DFT results

| compound | symmetry | case | theory | remark | result |
|---|---|---|---|---|---|
| Ru (0001), bare | - | p-toluidine adsorbed, 1.01 nm² cell, gas at 10 Pa | transition-state theory on r²SCAN+rVV10 | - | log10 of the fractional coverage of physisorbed or chemisorbed intact molecules in equilibrium with the gas at 250 °C, not counting reactions 0.0 |
| amorphous In-Ga-Zn-O (In:Ga:Zn = 1:1:2) | - | Zn atom (bonded to 4 O; 3.69 Å from the defect) at interstitial H (charge -1; as a hydroxyl; nearest metals Ga at 2.4 Å, In at 2.7 Å, In at 2.8 Å, Zn at 3.0 Å and In at 3.0 Å) | HSE06 on r²SCAN geometries | such values missed their lab check; a learned potential made the glass; it may ionize in a larger cell; metals trap two of the electrons, and in HSE06 such forms are almost never as stable as charge +1; includes a lasting rearrangement of the glass | ⁶⁷Zn quadrupole coupling constant (C_Q) 22.3 MHz |
| isolated slab with 10 metal-atom layers built from bulk ferroelectric Pca21 ZrO2 in the (111) orientation | - | polar axis c, bare | one-shot HSE06 on r²SCAN+rVV10 orbitals and geometries | not checked against measurements; the k-mesh can miss a band edge | IE (positive polar face) 4.61 eV; ionization potential of the negatively polarized surface 7.91 eV; electron affinity of the positive polar surface 2.37 eV; E_ea (negatively polarised face) 5.67 eV; computed bandgap energy (counting any surface states) 2.24 eV |
| bare Ir(111) facet | - | reaction Si2H6 → SiH3* + SiH3* (dissociative adsorption), 1.02 nm² cell | r²SCAN+rVV10 | other bonds change too | zero-point energy correction to the reaction energy from the separated reactants to the product -0.04 eV |
| Rh | Fm-3m, no. 225 | In_Rh at the 60° 1/2⟨110⟩ dislocation, Burgers vector 1/2⟨110⟩, line along ⟨110⟩, glide plane (111), one defect per 8.0 Å of line | RPBE on PBEsol geometries | the same calculation in r2SCAN missed its lab check in other metals | segregation energy to the dislocation, sign chosen so that positive means attraction 0.64 eV |
| bare β-Si3N4(0001) | - | surface Si atom (bonded to 3 N, and to N of the adsorbate; 0.2 Å below the adsorbate-free surface's top heavy atom; one of 3 alike) beside intact adsorbed Hf(NMe2)4, coverage 0.67 per nm² | r²SCAN+rVV10 | the surface is metastable, as it has a lower form; partly dissociated, with a bond stretched by over 18% | min. Si-N bond distance 1.69 Å; Si-N bond length (max) 1.79 Å; silicon–nitrogen bond distance to the adsorbate 1.79 Å |
| wurtzite CdS | P63mc | Si on Cd's site, with the pure elements as reservoirs | r²SCAN+rVV10 with HSE06 band edges | not checked against measurements | formation energy with the Fermi level at midgap 0.53 eV; thermodynamically stable charge state at E_F = E_VBM + E_g/2 2 e |
| interstitial Bi in a-SiCN:H with 39 at.% H | - | charge +2, Fermi level at mid-gap, mean over cells' lowest sites | r²SCAN+rVV10 on r²SCAN geometries | not checked against measurements; the glass is a bond-switching model; the glass settled further in some cells | solution energy relative to bulk Bi 4.27 eV; solution energy relative to a free bismuth atom 1.72 eV |
| coincidence interface of Cu(111) with Si-terminated 3C-SiC(111) | - | matched at 13:9 surface cells, rotated by 13.9°, SiC strained by -1.4% and -1.4% | DFT-PBEsol | the same calculation in r2SCAN missed its lab check; an idealized interface; its electronic or magnetic state is unsure | W_adh 3.70 J m⁻² |
| dangling bond on a Si atom with two Si-Ge bonds and one Si-O bond near the interface of a HfO2/SiO2 gate stack on Si0.75Ge0.25(001) pseudomorphically strained to Si | - | 0.4 Å into the Si0.75Ge0.25 from interface 4, the lower (001) face of Si0.75Ge0.25 against SiO2, total charge 0, reaction: Si• + H2 → Si-H + H | RPBE | one path at one site in one model; the released atom ends up bonded, not free; the same calculation in HSE06 missed its lab check | activation energy of the forward reaction 1.05 eV |
| bare Si(100) slab with p(2×2) dimer buckling | - | F atom (bonded to Ta, and to Si of the surface) of intact adsorbed TaF5, coverage 0.85 per nm² | r²SCAN ΔSCF on r²SCAN+rVV10 geometries | not checked against measurements; partly dissociated, with a bond stretched by over 18% | F 1s core-level binding energy shift ΔE_B referenced to F in the 1.88 Å F–Ta bond of the free TaF5 molecule -1.27 eV; initial-state part of the F 1s shift (relative to F bonded to Ta in gaseous TaF5, 1.88 Å from its heavy neighbour) 0.87 eV; final-state (screening) part of the F 1s shift (relative to F bonded to Ta in gaseous TaF5, 1.88 Å from its heavy neighbour) -2.14 eV |
| wurtzite-type Al0.67Sc0.33N with yttrium substituted on 16.7% of the cation sites | - | (0001) film at +1% biaxial strain, one quasi-random Al24Sc16Y8N48 cell | r²SCAN+rVV10 | - | effective coordination number of nitrogen 3.6; mean bond length around N 2.003 Å |